Relaxed structures from a DFT study of Ti2AlN (P63/mmc); MAX-phase structure, in tension along [10-10]

They can include metastable forms, forms that only their symmetry keeps from distorting, and reference structures, such as a clean host or a free molecule. Many lattices were held, and may come from another functional.

The crystal (Ti2AlN), relaxed in r2SCAN with its tensile strain held at 1% and its other strains free:
{"group": "Cmcm", "cell": {"a": 2.972, "b": 5.206, "c": 13.582}, "sites": [["Al", "4c", 0, 0.1645, 0.25], ["N", "4b", 0, 0.5, 0], ["Ti", "8f", 0, 0.1669, 0.5855]]}

The crystal (Ti2AlN), relaxed in r2SCAN with its tensile strain held at 2.5% and its other strains free:
{"group": "Cmcm", "cell": {"a": 2.966, "b": 5.284, "c": 13.53}, "sites": [["Al", "4c", 0, 0.1616, 0.25], ["N", "4b", 0, 0.5, 0], ["Ti", "8f", 0, 0.167, 0.5853]]}

The crystal (Ti2AlN), relaxed in r2SCAN with its tensile strain held at 5% and its other strains free:
{"group": "Cmcm", "cell": {"a": 2.958, "b": 5.413, "c": 13.444}, "sites": [["Al", "4c", 0, 0.1576, 0.25], ["N", "4b", 0, 0.5, 0], ["Ti", "8f", 0, 0.1665, 0.585]]}

The crystal (Ti2AlN), relaxed in r2SCAN with its tensile strain held at 7.5% and its other strains free:
{"group": "Cmcm", "cell": {"a": 2.949, "b": 5.541, "c": 13.358}, "sites": [["Al", "4c", 0, 0.3446, 0.75], ["N", "4a", 0, 0, 0], ["Ti", "8f", 0, 0.3351, 0.0846]]}

The crystal (Ti2AlN), relaxed in r2SCAN with its tensile strain held at 10% and its other strains free:
{"group": "Cmcm", "cell": {"a": 2.943, "b": 5.67, "c": 13.261}, "sites": [["Al", "4c", 0, 0.1538, 0.25], ["N", "4b", 0, 0.5, 0], ["Ti", "8f", 0, 0.1628, 0.5839]]}

The crystal (Ti2AlN), relaxed in r2SCAN with its tensile strain held at 12.5% and its other strains free:
{"group": "Cmcm", "cell": {"a": 2.937, "b": 5.799, "c": 13.173}, "sites": [["Al", "4c", 0, 0.1531, 0.25], ["N", "4b", 0, 0.5, 0], ["Ti", "8f", 0, 0.1599, 0.5833]]}

The crystal (Ti2AlN), relaxed in r2SCAN with its tensile strain held at 15% and its other strains free:
{"group": "Cmcm", "cell": {"a": 2.93, "b": 5.928, "c": 13.092}, "sites": [["Al", "4c", 0, 0.1536, 0.75], ["N", "4b", 0, 0.5, 0], ["Ti", "8f", 0, 0.156, 0.083]]}

The crystal (Ti2AlN), relaxed in r2SCAN with its tensile strain held at 17.5% and its other strains free:
{"group": "Cmcm", "cell": {"a": 2.924, "b": 6.057, "c": 13.016}, "sites": [["Al", "4c", 0, 0.1547, 0.25], ["N", "4b", 0, 0.5, 0], ["Ti", "8f", 0, 0.152, 0.5829]]}

The crystal (Ti2AlN), relaxed in r2SCAN with its tensile strain held at 20% and its other strains free:
{"group": "Cmcm", "cell": {"a": 2.915, "b": 6.186, "c": 12.941}, "sites": [["Al", "4c", 0, 0.1559, 0.25], ["N", "4b", 0, 0.5, 0], ["Ti", "8f", 0, 0.148, 0.583]]}

The crystal (Ti2AlN), relaxed in r2SCAN with its tensile strain held at 25% and its other strains free:
{"group": "Cmcm", "cell": {"a": 2.901, "b": 6.443, "c": 12.801}, "sites": [["Al", "4c", 0, 0.1595, 0.75], ["N", "4b", 0, 0.5, 0], ["Ti", "8f", 0, 0.1412, 0.0833]]}

The crystal (Ti2AlN), relaxed in r2SCAN with its tensile strain held at 27.5% and its other strains free:
{"group": "Cmcm", "cell": {"a": 2.895, "b": 6.572, "c": 12.721}, "sites": [["Al", "4c", 0, 0.1624, 0.75], ["N", "4b", 0, 0.5, 0], ["Ti", "8f", 0, 0.1376, 0.0837]]}

The crystal (Ti2AlN), relaxed in r2SCAN with its tensile strain held at 30% and its other strains free:
{"group": "Cmcm", "cell": {"a": 2.892, "b": 6.701, "c": 12.619}, "sites": [["Al", "4c", 0, 0.1642, 0.25], ["N", "4b", 0, 0.5, 0], ["Ti", "8f", 0, 0.1344, 0.5843]]}

The crystal (Ti2AlN), relaxed in r2SCAN with its tensile strain held at 22.5% and its other strains free:
{"group": "Cmcm", "cell": {"a": 2.908, "b": 6.315, "c": 12.87}, "sites": [["Al", "4c", 0, 0.3423, 0.75], ["N", "4a", 0, 0, 0], ["Ti", "8f", 0, 0.3555, 0.083]]}

The crystal (Ti2AlN), relaxed in PBEsol with its tensile strain held at 1% and its other strains free:
{"group": "Cmcm", "cell": {"a": 2.96, "b": 5.186, "c": 13.505}, "sites": [["Al", "4c", 0, 0.3357, 0.75], ["N", "4a", 0, 0, 0], ["Ti", "8f", 0, 0.333, 0.0848]]}

The crystal (Ti2AlN), relaxed in PBEsol with its tensile strain held at 2.5% and its other strains free:
{"group": "Cmcm", "cell": {"a": 2.954, "b": 5.263, "c": 13.451}, "sites": [["Al", "4c", 0, 0.3389, 0.75], ["N", "4a", 0, 0, 0], ["Ti", "8f", 0, 0.3325, 0.0846]]}

The crystal (Ti2AlN), relaxed in PBEsol with its tensile strain held at 5% and its other strains free:
{"group": "Cmcm", "cell": {"a": 2.944, "b": 5.391, "c": 13.359}, "sites": [["Al", "4c", 0, 0.3435, 0.75], ["N", "4a", 0, 0, 0], ["Ti", "8f", 0, 0.3323, 0.0842]]}

The crystal (Ti2AlN), relaxed in PBEsol with its tensile strain held at 7.5% and its other strains free:
{"group": "Cmcm", "cell": {"a": 2.935, "b": 5.519, "c": 13.265}, "sites": [["Al", "4c", 0, 0.3466, 0.75], ["N", "4a", 0, 0, 0], ["Ti", "8f", 0, 0.3328, 0.0837]]}

The crystal (Ti2AlN), relaxed in PBEsol with its tensile strain held at 10% and its other strains free:
{"group": "Cmcm", "cell": {"a": 2.931, "b": 5.648, "c": 13.163}, "sites": [["Al", "4c", 0, 0.1511, 0.25], ["N", "4b", 0, 0.5, 0], ["Ti", "8f", 0, 0.1658, 0.583]]}

The crystal (Ti2AlN), relaxed in PBEsol with its tensile strain held at 12.5% and its other strains free:
{"group": "Cmcm", "cell": {"a": 2.925, "b": 5.776, "c": 13.077}, "sites": [["Al", "4c", 0, 0.3493, 0.75], ["N", "4a", 0, 0, 0], ["Ti", "8f", 0, 0.337, 0.0824]]}

The crystal (Ti2AlN), relaxed in PBEsol with its tensile strain held at 15% and its other strains free:
{"group": "Cmcm", "cell": {"a": 2.917, "b": 5.904, "c": 12.999}, "sites": [["Al", "4c", 0, 0.3487, 0.25], ["N", "4a", 0, 0, 0], ["Ti", "8f", 0, 0.3411, 0.5822]]}

The crystal (Ti2AlN), relaxed in PBEsol with its tensile strain held at 17.5% and its other strains free:
{"group": "Cmcm", "cell": {"a": 2.908, "b": 6.033, "c": 12.93}, "sites": [["Al", "4c", 0, 0.3483, 0.75], ["N", "4a", 0, 0, 0], ["Ti", "8f", 0, 0.3449, 0.0821]]}

The crystal (Ti2AlN), relaxed in PBEsol with its tensile strain held at 20% and its other strains free:
{"group": "Cmcm", "cell": {"a": 2.901, "b": 6.161, "c": 12.854}, "sites": [["Al", "4c", 0, 0.3474, 0.75], ["N", "4a", 0, 0, 0], ["Ti", "8f", 0, 0.3483, 0.082]]}

The crystal (Ti2AlN), relaxed in PBEsol with its tensile strain held at 27.5% and its other strains free:
{"group": "Cmcm", "cell": {"a": 2.88, "b": 6.546, "c": 12.616}, "sites": [["Al", "4c", 0, 0.3411, 0.75], ["N", "4a", 0, 0, 0], ["Ti", "8f", 0, 0.3582, 0.0826]]}

The crystal (Ti2AlN), relaxed in PBEsol with its tensile strain held at 30% and its other strains free:
{"group": "Cmcm", "cell": {"a": 2.877, "b": 6.675, "c": 12.525}, "sites": [["Al", "4c", 0, 0.3407, 0.75], ["N", "4a", 0, 0, 0], ["Ti", "8f", 0, 0.3617, 0.083]]}

The crystal (Ti2AlN), relaxed in PBEsol with its tensile strain held at 22.5% and its other strains free:
{"group": "Cmcm", "cell": {"a": 2.894, "b": 6.29, "c": 12.774}, "sites": [["Al", "4c", 0, 0.3453, 0.75], ["N", "4a", 0, 0, 0], ["Ti", "8f", 0, 0.3521, 0.0821]]}

The crystal (Ti2AlN), relaxed in PBEsol with its tensile strain held at 25% and its other strains free:
{"group": "Cmcm", "cell": {"a": 2.887, "b": 6.418, "c": 12.7}, "sites": [["Al", "4c", 0, 0.3434, 0.75], ["N", "4a", 0, 0, 0], ["Ti", "8f", 0, 0.3555, 0.0823]]}

The crystal (Ti2AlN), relaxed in RPBE with its tensile strain held at 1% and its other strains free:
{"group": "Cmcm", "cell": {"a": 3.008, "b": 5.269, "c": 13.701}, "sites": [["Al", "4c", 0, 0.1646, 0.25], ["N", "4b", 0, 0.5, 0], ["Ti", "8f", 0, 0.1669, 0.5851]]}

The crystal (Ti2AlN), relaxed in RPBE with its tensile strain held at 2.5% and its other strains free:
{"group": "Cmcm", "cell": {"a": 3.002, "b": 5.348, "c": 13.65}, "sites": [["Al", "4c", 0, 0.1618, 0.25], ["N", "4b", 0, 0.5, 0], ["Ti", "8f", 0, 0.167, 0.5849]]}

The crystal (Ti2AlN), relaxed in RPBE with its tensile strain held at 5% and its other strains free:
{"group": "Cmcm", "cell": {"a": 2.992, "b": 5.478, "c": 13.561}, "sites": [["Al", "4c", 0, 0.1582, 0.75], ["N", "4b", 0, 0.5, 0], ["Ti", "8f", 0, 0.1665, 0.0846]]}

The crystal (Ti2AlN), relaxed in RPBE with its tensile strain held at 7.5% and its other strains free:
{"group": "Cmcm", "cell": {"a": 2.983, "b": 5.608, "c": 13.47}, "sites": [["Al", "4c", 0, 0.156, 0.25], ["N", "4b", 0, 0.5, 0], ["Ti", "8f", 0, 0.165, 0.5841]]}

The crystal (Ti2AlN), relaxed in RPBE with its tensile strain held at 10% and its other strains free:
{"group": "Cmcm", "cell": {"a": 2.977, "b": 5.739, "c": 13.379}, "sites": [["Al", "4c", 0, 0.1544, 0.25], ["N", "4b", 0, 0.5, 0], ["Ti", "8f", 0, 0.1629, 0.5834]]}

The crystal (Ti2AlN), relaxed in RPBE with its tensile strain held at 12.5% and its other strains free:
{"group": "Cmcm", "cell": {"a": 2.972, "b": 5.869, "c": 13.289}, "sites": [["Al", "4c", 0, 0.1543, 0.25], ["N", "4b", 0, 0.5, 0], ["Ti", "8f", 0, 0.1597, 0.5828]]}

The crystal (Ti2AlN), relaxed in RPBE with its tensile strain held at 15% and its other strains free:
{"group": "Cmcm", "cell": {"a": 2.963, "b": 6.0, "c": 13.215}, "sites": [["Al", "4c", 0, 0.1555, 0.25], ["N", "4b", 0, 0.5, 0], ["Ti", "8f", 0, 0.1552, 0.5827]]}

The crystal (Ti2AlN), relaxed in RPBE with its tensile strain held at 17.5% and its other strains free:
{"group": "Cmcm", "cell": {"a": 2.955, "b": 6.13, "c": 13.144}, "sites": [["Al", "4c", 0, 0.3431, 0.75], ["N", "4a", 0, 0, 0], ["Ti", "8f", 0, 0.3491, 0.0827]]}

The crystal (Ti2AlN), relaxed in RPBE with its tensile strain held at 20% and its other strains free:
{"group": "Cmcm", "cell": {"a": 2.946, "b": 6.261, "c": 13.073}, "sites": [["Al", "4c", 0, 0.1583, 0.25], ["N", "4b", 0, 0.5, 0], ["Ti", "8f", 0, 0.1474, 0.5827]]}

The crystal (Ti2AlN), relaxed in RPBE with its tensile strain held at 27.5% and its other strains free:
{"group": "Cmcm", "cell": {"a": 2.926, "b": 6.652, "c": 12.871}, "sites": [["Al", "4c", 0, 0.1647, 0.25], ["N", "4b", 0, 0.5, 0], ["Ti", "8f", 0, 0.1366, 0.5835]]}

The crystal (Ti2AlN), relaxed in RPBE with its tensile strain held at 30% and its other strains free:
{"group": "Cmcm", "cell": {"a": 2.92, "b": 6.782, "c": 12.777}, "sites": [["Al", "4c", 0, 0.1667, 0.75], ["N", "4b", 0, 0.5, 0], ["Ti", "8f", 0, 0.134, 0.084]]}

The crystal (Ti2AlN), relaxed in RPBE with its tensile strain held at 25% and its other strains free:
{"group": "Cmcm", "cell": {"a": 2.932, "b": 6.521, "c": 12.939}, "sites": [["Al", "4c", 0, 0.1625, 0.25], ["N", "4b", 0, 0.5, 0], ["Ti", "8f", 0, 0.1398, 0.5832]]}

The crystal (Ti2AlN), relaxed in RPBE with its tensile strain held at 22.5% and its other strains free:
{"group": "Cmcm", "cell": {"a": 2.938, "b": 6.391, "c": 13.011}, "sites": [["Al", "4c", 0, 0.1605, 0.25], ["N", "4b", 0, 0.5, 0], ["Ti", "8f", 0, 0.1432, 0.5829]]}

The crystal (Ti2AlN), relaxed in RPBE with its tensile strain held at 32.5% and its other strains free:
{"group": "Cmcm", "cell": {"a": 2.919, "b": 6.913, "c": 12.667}, "sites": [["Al", "4c", 0, 0.1677, 0.75], ["N", "4b", 0, 0.5, 0], ["Ti", "8f", 0, 0.131, 0.0846]]}
